Calculated properties

r²SCAN+rVV10 with HSE06 band edges gives NaBr(100) with a Na(100) overlayer (remark: this method failed a lab check: a barrier's change between two metals on one substrate) a Schottky barrier Φ_n of 0.581 eV and a Schottky barrier Φ_p of 4.76 eV. r²SCAN+rVV10 predicts that the BaSe(100)/Sr₄As₂O(001) interface has a separation work of 1.07 J m-2, a shortest distance across the interface of 3.01 Å and an interfacial dipole energy of 0.131 eV. HSE06 + SOC gives the CdSe/Cd₀.₃₁₂₅Mg₀.₆₈₇₅Se₀.₈₇₅Te₀.₁₂₅ heterojunction (substrate: Zn₀.₁₂₅Cd₀.₈₇₅Se(001)) a conduction-band offset (Cd₀.₃₁₂₅Mg₀.₆₈₇₅Se₀.₈₇₅Te₀.₁₂₅ minus CdSe) of 0.838 eV, a valence-band offset (CdSe minus Cd₀.₃₁₂₅Mg₀.₆₈₇₅Se₀.₈₇₅Te₀.₁₂₅) of 0.221 eV, a theoretical E_g(CdSe) of 1.37 eV and a theoretical E_g(Cd₀.₃₁₂₅Mg₀.₆₈₇₅Se₀.₈₇₅Te₀.₁₂₅) of 2.43 eV. r²SCAN+rVV10 gives the RhSi(111)/ZnO(0001)A interface (remark: this method failed a lab check: work of separation) a separation work of 3.41 J m-2. r²SCAN+rVV10 with HSE06 band edges gives SrTiO₃(110)/Bi₂Al₄O₉(010) a valence-band offset (SrTiO₃ minus Bi₂Al₄O₉) of -0.869 eV and a conduction-band offset (SrTiO₃ minus Bi₂Al₄O₉) of -1.39 eV. DFT (r2SCAN) gives Cr₅B₆ (space group Cmmm, #65) (partner: MgO(001)) a r²SCAN work of adhesion W_ad with MgO(001) of 2.20 J m-2 and a wetting ratio on MgO(001) (r2SCAN) of 0.38. r²SCAN+rVV10 with HSE06 band edges predicts that Fm-3m NaBr(110) on I4/mmm Dy2O2Te(103) (remark: 4f levels left out) has a valence-band offset (NaBr minus Dy₂O₂Te) of -3.09 eV and a conduction-band offset (NaBr minus Dy₂O₂Te) of 0.580 eV. r²SCAN+rVV10 gives P-6m2 WC(10-11) on I4/mmm TiH2(101) a separation work of 3.68 J m-2, a shortest distance across the interface of 1.83 Å and a contact potential V_c of 0.0527 eV. DFT (r2SCAN) predicts that Pb₃BiGaZrTi₂O₁₂ (space group P4₂mc, #105) has a theoretical min. direct gap of 2.74 eV. r²SCAN+rVV10 with HSE06 band edges predicts that As₂O₅(110)/B(101̄1) has a valence-band offset (As₂O₅ minus B) of -2.46 eV and a conduction-band offset (As₂O₅ minus B) of -0.725 eV. a dielectric-dependent hybrid + SOC predicts that NaSbO3/Na0.5Ag0.5NbO3 on SrTiO3(001) (remark: this method failed a lab check: barrier for electrons) has a conduction-band offset (Na₀.₅Ag₀.₅NbO₃ minus NaSbO₃) of 0.614 eV. a dielectric-dependent hybrid + SOC gives the Y₀.₅La₀.₅LuO₃/La₀.₅Bi₀.₅In₀.₅Lu₀.₅O₃ heterojunction (substrate: La₀.₅Bi₀.₅In₀.₅Lu₀.₅O₃(001)) a valence-band offset (Y0.5La0.5LuO3 minus La0.5Bi0.5In0.5Lu0.5O3) of -0.274 eV, a theoretical E_g(Y0.5La0.5LuO3) of 6.40 eV and a theoretical E_g(La₀.₅Bi₀.₅In₀.₅Lu₀.₅O₃) of 4.11 eV. r²SCAN+rVV10 with HSE06 band edges gives tetragonal BaTiO₃(110) with a Nb₃Al₂C(110) overlayer (remark: this method failed a lab check: a barrier's change between two metals on one substrate) a Schottky barrier Φ_n of 0.0480 eV and a Schottky barrier Φ_p of 3.24 eV. r²SCAN+rVV10 with HSE06 band edges gives Cmce Ga(111) on P42/nmc ZrO2(100) (remark: this method failed a lab check: a barrier's change between two metals on one substrate) a Schottky barrier Φ_n of 1.43 eV and a Schottky barrier Φ_p of 4.26 eV. r²SCAN+rVV10 with HSE06 band edges gives CdTe(111)B/Ca₂Ge(001), fit 2 a valence-band offset (CdTe minus Ca₂Ge) of -1.37 eV and a conduction-band offset (CdTe minus Ca₂Ge) of -0.770 eV. r²SCAN+rVV10 with HSE06 band edges gives Fm-3m Pd(100) on Cm AlGa3N4(010) [wurtzite (11-20)] (remark: this method failed a lab check: a barrier's change between two metals on one substrate) a Schottky barrier Φ_n of 1.91 eV and a Schottky barrier Φ_p of 1.82 eV. a dielectric-dependent hybrid + SOC gives the CaSn₀.₅Zr₀.₅O₃/CaZrO₃ heterojunction (substrate: SrTiO₃(001)) a valence-band offset (CaSn0.5Zr0.5O3 minus CaZrO3) of -0.263 eV, a theoretical E_g(CaSn0.5Zr0.5O3) of 6.87 eV and a theoretical E_g(CaZrO₃) of 6.23 eV. HSE06 + SOC gives the Ga0.875In0.125N/Ga0.75In0.25N heterojunction (substrate: Ga0.875In0.125N(0001)) a conduction-band offset (Ga0.75In0.25N minus Ga0.875In0.125N) of -0.286 eV, a theoretical E_g(Ga0.875In0.125N) of 2.69 eV and a theoretical E_g(Ga0.75In0.25N) of 2.29 eV. r²SCAN+rVV10 predicts that Fm-3m AcH2(111) on P63mc BeO(11-20) has a shortest distance across the interface of 1.46 Å and an interfacial dipole energy of -0.506 eV. r²SCAN+rVV10 with HSE06 band edges gives BaSnF₆(112̄0) with a TiSi₂(010) [Cmcm] overlayer (remark: this method failed a lab check: a barrier's change between two metals on one substrate) a Schottky barrier Φ_n of 0.844 eV and a Schottky barrier Φ_p of 6.91 eV. r²SCAN+rVV10 with HSE06 band edges predicts that NaBr(100)/CdP₂(100) has a valence-band offset (NaBr minus CdP₂) of -2.48 eV and a conduction-band offset (NaBr minus CdP₂) of 0.736 eV. r²SCAN+rVV10 gives the Cu(111)/MgBr₂(0001) interface (remark: this method failed a lab check: work of separation) a separation work of 0.308 J m-2. r²SCAN+rVV10 with HSE06 band edges gives AlGaN₂(100) [wurtzite (11-20)]/Cr₂O₃(011̄2) a valence-band offset (AlGaN₂ minus Cr₂O₃) of 0.364 eV and a conduction-band offset (AlGaN₂ minus Cr₂O₃) of 0.208 eV. HSE06 + SOC gives the Si₀.₅₉₃₇₅Ge₀.₃₄₃₇₅Sn₀.₀₆₂₅/Ge₀.₀₆₂₅Si₀.₉₃₇₅ heterojunction (substrate: Si(001)) a conduction-band offset (Ge0.0625Si0.9375 minus Si0.59375Ge0.34375Sn0.0625) of -0.0917 eV, a valence-band offset (Si0.59375Ge0.34375Sn0.0625 minus Ge0.0625Si0.9375) of 0.503 eV, a theoretical E_g(Si₀.₅₉₃₇₅Ge₀.₃₄₃₇₅Sn₀.₀₆₂₅) of 0.661 eV and a theoretical E_g(Ge0.0625Si0.9375) of 1.07 eV.